DFT results

Hf0.5Zr0.5O2 (Pca2₁) doped with C at 3.12% of the cation sublattice, 0 GPa, Zr16Hf15CO64 quasirandom supercell, single configuration, single domain, 1-axis on the long axis, 3-axis on the polarization vector as defined from cubic fluorite; PBEsol (remark: not checked against measurements); piezoelectric modulus d33: -1.4 pm/V; piezoelectric modulus d31: -2.5 pm/V; piezoelectric modulus d32: -2.3 pm/V; piezoelectric modulus d15: -2.8 pm/V; piezoelectric modulus d24: 7.5 pm/V; d33,f of a substrate-clamped film along the c axis: -2.98 pm/V
wurtzite AlN with 50% Lu on the cation sublattice, single-domain, fully relaxed Al24Lu24N48 supercell, one special quasi-random structure; PBEsol (remark: the same calculation in r2SCAN+rVV10 missed its lab check); piezoelectric modulus d33: 49.7 pm/V; piezoelectric modulus d31: -19.0 pm/V; piezoelectric modulus d15: -2.2 pm/V; d33,f of a substrate-clamped film along the c axis: 18.49 pm/V
Hf0.5Zr0.5O2 (Pca2₁) doped with Ti at 12.5% of the cation sublattice, 0 GPa, Hf14Zr14Ti4O64 quasirandom supercell, single configuration, single domain, 1-axis on the long axis, 3-axis on the polarization vector as defined from cubic fluorite; LDA (remark: not checked against measurements; uncertain, as one strain is very soft; functionals disagree widely); piezoelectric modulus d33: -3.0 pm/V
polar orthorhombic ZrO2 (space group Pca2_1) with 6.25% of the cations replaced by Si and 6.25% by Ce, 0 GPa, Zr28Si2Ce2O64 quasirandom supercell, single configuration, single domain, 1-axis on the long axis, 3-axis on the polarization vector as defined from cubic fluorite; r2SCAN+rVV10 (remark: not checked against measurements); piezoelectric modulus d33: -4.0 pm/V; piezoelectric modulus d31: -4.2 pm/V; piezoelectric modulus d32: -4.1 pm/V; piezoelectric modulus d15: -5.3 pm/V; piezoelectric modulus d24: 14.7 pm/V; d33,f of a substrate-clamped film along the c axis: -6.48 pm/V
ZrO2 in the polar orthorhombic Pca2₁ phase with La on 12.5% of the cation sublattice, layered by filling adjacent cation planes ⊥ b in turn, and charge-compensating vacancies on 3.12% of O sites, no applied stress, Zr28La4O62 model cell, single-domain crystal, axis convention: 1 the longest axis, 3 parallel to P on the fluorite-referenced branch; r2SCAN+rVV10 (remark: not checked against measurements; linear only in small strains; functionals disagree widely); piezoelectric modulus d33: -3.3 pm/V; d33,f of a substrate-clamped film along the c axis: -4.02 pm/V
(Ca, Nb)-codoped w-GaN with Ca on 16.7% and Nb on 8.33% of cation sites, single-domain, fully relaxed Ga36Ca8Nb4N48 supercell, one special quasi-random structure; PBEsol (remark: the same calculation in r2SCAN+rVV10 missed its lab check); piezoelectric modulus d33: 7.3 pm/V; piezoelectric modulus d31: -3.2 pm/V; piezoelectric modulus d15: -4.8 pm/V; d33,f of a substrate-clamped film along the c axis: 4.53 pm/V
(Zn, Zr)-codoped w-Al0.75Sc0.25N with Zn on 2.08% and Zr on 2.08% of cation sites, single-domain, fully relaxed Al34Sc12ZrZnN48 supercell, one special quasi-random structure; r²SCAN (remark: the same calculation in r2SCAN+rVV10 missed its lab check); piezoelectric modulus d33: 14.1 pm/V; piezoelectric modulus d31: -5.3 pm/V; piezoelectric modulus d15: -2.7 pm/V; d33,f of a substrate-clamped film along the c axis: 8.67 pm/V
wurtzite Al0.67Sc0.33N with Zn on 2.08% of the cation sites and Hf on 2.08% of the cation sites, stress-free, one quasi-random Al30Sc16HfZnN48 cell, single domain; HSE06 (remark: the same calculation in r2SCAN+rVV10 missed its lab check); piezoelectric modulus d33: 24.9 pm/V; piezoelectric modulus d31: -8.8 pm/V; piezoelectric modulus d15: -2.2 pm/V; d33,f of a substrate-clamped film along the c axis: 13.13 pm/V
Pca2_1 ZrO2:Ca with 3.12% Ca on the cation sublattice and 1.56% compensating plus 3.12% uncompensated V_O on the O sublattice, 0 GPa, Zr31CaO61 quasirandom supercell, single configuration, single domain, 1-axis on the long axis, 3-axis on the polarization vector as defined from cubic fluorite; HSE06 (remark: not checked against measurements); piezoelectric modulus d33: -2.2 pm/V; piezoelectric modulus d31: -2.1 pm/V; piezoelectric modulus d32: -2.4 pm/V; piezoelectric modulus d15: -2.6 pm/V; piezoelectric modulus d24: 7.7 pm/V; d33,f of a substrate-clamped film along the c axis: -3.65 pm/V
polar orthorhombic (Pca2_1) HfO2, W on 12.5% of cation sites, compensating cation vacancies on 6.25% of cation sites, 0 GPa, Hf26W4O64 quasirandom supercell, single configuration, single domain, 1-axis on the long axis, 3-axis on the polarization vector as defined from cubic fluorite; LDA (remark: not checked against measurements; uncertain, as one strain is very soft); piezoelectric modulus d33: -2.3 pm/V; piezoelectric modulus d31: -7.2 pm/V; piezoelectric modulus d32: -4.4 pm/V; piezoelectric modulus d15: -4.9 pm/V; piezoelectric modulus d24: 8.8 pm/V
polar orthorhombic (Pca21) ZrO2 with Sn on 6.25% of the cation sites and uncompensated vacancies on 3.12% of the O sites, stress-free, one quasi-random Zr30Sn2O62 cell, single domain, axis 1 the long one and 3 along the polarization as counted from fluorite; r²SCAN (remark: not checked against measurements); piezoelectric modulus d33: -0.7 pm/V; piezoelectric modulus d31: -4.7 pm/V; piezoelectric modulus d32: -4.1 pm/V; piezoelectric modulus d15: -5.5 pm/V; piezoelectric modulus d24: 9.0 pm/V; d33,f of a substrate-clamped film along the c axis: -3.27 pm/V
(Ga, Gd)-codoped w-AlN with Ga on 12.5% and Gd on 12.5% of cation sites, single-domain, fully relaxed Al36Ga6Gd6N48 supercell, one special quasi-random structure; HSE06 (remark: the same calculation in r2SCAN+rVV10 missed its lab check); piezoelectric modulus d33: 7.3 pm/V; piezoelectric modulus d31: -3.2 pm/V; piezoelectric modulus d15: -4.2 pm/V; d33,f of a substrate-clamped film along the c axis: 4.93 pm/V
Pca2_1 HfO2:Sc with 6.25% Sc on the cation sublattice and 1.56% compensating plus 3.12% uncompensated V_O on the O sublattice, 0 GPa, Hf30Sc2O61 quasirandom supercell, single configuration, single domain, 1-axis on the long axis, 3-axis on the polarization vector as defined from cubic fluorite; r²SCAN (remark: not checked against measurements); piezoelectric modulus d33: -2.2 pm/V; piezoelectric modulus d31: -3.1 pm/V; piezoelectric modulus d32: -1.5 pm/V; piezoelectric modulus d15: -3.2 pm/V; piezoelectric modulus d24: 6.5 pm/V; d33,f of a substrate-clamped film along the c axis: -3.58 pm/V
(Ca, Zr)-codoped w-AlN with Ca on 16.7% and Zr on 16.7% of cation sites, single-domain, fully relaxed Al32Ca8Zr8N48 supercell, one special quasi-random structure; HSE06 (remark: the same calculation in r2SCAN+rVV10 missed its lab check); piezoelectric modulus d33: 13.7 pm/V; piezoelectric modulus d31: -5.9 pm/V; piezoelectric modulus d15: -3.8 pm/V; d33,f of a substrate-clamped film along the c axis: 7.51 pm/V
ZrO2 (Pca2₁) doped with Te at 6.25% of the cation sublattice, 0 GPa, Zr30Te2O64 quasirandom supercell, single configuration, single domain, 1-axis on the long axis, 3-axis on the polarization vector as defined from cubic fluorite; LDA (remark: not checked against measurements); piezoelectric modulus d33: -2.4 pm/V; piezoelectric modulus d31: -1.4 pm/V; piezoelectric modulus d32: -2.4 pm/V; piezoelectric modulus d15: -2.3 pm/V; piezoelectric modulus d24: 8.3 pm/V; d33,f of a substrate-clamped film along the c axis: -3.82 pm/V
Pca2_1 Hf0.5Zr0.5O2:Ca with 3.12% Ca on the cation sublattice and 1.56% compensating plus 3.12% uncompensated V_O on the O sublattice, 0 GPa, Zr16Hf15CaO61 quasirandom supercell, single configuration, single domain, 1-axis on the long axis, 3-axis on the polarization vector as defined from cubic fluorite; LDA (remark: not checked against measurements); piezoelectric modulus d33: -2.9 pm/V; piezoelectric modulus d31: 0.2 pm/V; piezoelectric modulus d32: -2.5 pm/V; piezoelectric modulus d15: 0.3 pm/V; piezoelectric modulus d24: 9.6 pm/V; d33,f of a substrate-clamped film along the c axis: -3.73 pm/V